Hf2V3Rh [#166], neutral vanadium vacancy (Vac_V), 24-atom simulation cell by r2SCAN+SOC => density of states within about 0.4 eV of the Fermi level 0.975 states/eV per atom
Hf3ZrTi2N6 [#123] by GGA-PBEsol => density of states within about 0.4 eV of the Fermi level 0.380 states/eV per atom
Ti3GaC [#12] by r²SCAN => density of states within about 0.4 eV of the Fermi level 0.693 states/eV per atom
Sr16Cu15Pd [#187] by r²SCAN => density of states within about 0.4 eV of the Fermi level 0.551 states/eV per atom